Simulation summary

tetragonal BaNbAuAs2 (space group I-4m2) (using the BaNbNiAs2 cell parameters) was studied in DFT (r2SCAN), where its mean density of states in a window of roughly ±0.2 eV centred on EF equals 0.832 states/eV per atom, its direction-averaged ωp equals 2.443 eV, its in-plane Drude plasma frequency equals 2.699 eV, its c-axis unscreened plasma energy equals 1.825 eV, its ρ × λ (directional average) equals 19.30 10⁻¹⁶ Ω m² and its basal-plane resistivity scaling figure of merit (ρ0λ) equals 15.80 10⁻¹⁶ Ω m².